Calculated properties

1. BaAlGe in P-6m2, Ga substituting for Al, under +2.25% of biaxial strain in the (0001) plane (on the ordered crystal's own axes), 1 in 8: WC electronic DOS in a window of about ±0.4 eV centered on the Fermi energy 0.550 states/eV per atom
2. GaAlP₂ in P4̄m2: PBE mass density 3.157 g cm⁻³, mean nearest-neighbour (NN) spacing 2.382 Å, average distance from Ga to its 4 nearest neighbors 2.388 Å, average distance from Al to its 4 nearest neighbors 2.380 Å
3. SnGeSiN4 in P21/m, (010) surface, 4.7 Å film: r2SCAN γ_surf 2.19 J m-2
4. MnFeAlGaF10 in Cm: r2SCAN+rVV10 magnetic moment 0.64 Bohr magnetons per atom